* intermetallic NdAgPb in No. 186: r2SCAN + SOC (remark: The undoped crystal's own electrons and holes change the coefficient by 10 μV/K or more up to 10²⁰ per cm³ at 300 K, up to 10²⁰ at 600 K and up to 10²⁰ at 900 K, and the second set's often at heavier doping and lower temperature too. Those values, of which some even have their sign reversed, hang on the overlap, and on giving electrons and holes the same relaxation time. r2SCAN can close a real gap. In the DFT code and without spin-orbit coupling, HSE06 gives these bands no gap) intrinsic carrier concentration at 300 K 2.5e+20 per cm³, intrinsic carrier concentration at 600 K 2.9e+20 per cm³, intrinsic carrier concentration at 900 K 3.5e+20 per cm³